Calculated properties

r2SCAN+rVV10 run on Ru2InSb5 in P21 finished: formation energy per atom = -0.22 eV atom⁻¹
r2SCAN+rVV10 run on tetragonal As₄CdIn₄Te in I4̄, no. 82 finished: formation energy per atom = -0.35 eV atom⁻¹
r2SCAN run on AgScIr2O6 in C2/m finished: formation energy per atom = -1.52 eV atom⁻¹
r2SCAN run on FeGa in P4/mmm finished: formation energy per atom = -0.10 eV atom⁻¹